## C₉H₈N₄ (P2₁)
r2SCAN+rVV10 shifted to the HSE06 gap results
long-wavelength limit of the optical refractive index n∞: 2.04
ion-clamped dielectric constant: 4.16
RI at 589 nm: 2.27
long-wavelength birefringence: 0.347
Δn at 589 nm: 0.593
reciprocal dispersive power: 4.0

## Sr₇SnP₆ (Ibam)
r2SCAN+rVV10 results
C11: 82.1 GPa
C12: 30.0 GPa
C13: 25.9 GPa
C22: 68.7 GPa
C23: 30.7 GPa
C33: 56.5 GPa